Formula; Symmetry; System; Method; Remark; Si-29 contact hyperfine constant [MHz]; A_dip(²⁹Si) (A∥ = A_iso + 2A_dip) [MHz]
Si; -; point defect Hf_i, charge +1, spin 3/2, about Td symmetry, nucleus: Si with 4 Si at 2.32 to 2.35 Å, 4.84 Å from the atom with the most spin, mean of 4 alike; DD-PBE0 on HSE06 geometries; the isotropic part lacks core polarization; -7.91; -0.33
4H-SiC; P63mc; Mg on Si's site, 4H polytype, charge -1, spin 1/2, on the quasi-cubic site of Si, about Cs symmetry, nucleus: Si with 4 C at 1.85 to 1.89 Å, 1.85 Å from the atom with the most spin, mean of 2 alike; r2SCAN on HSE06 geometries; the isotropic part lacks core polarization; 25.4; 0.74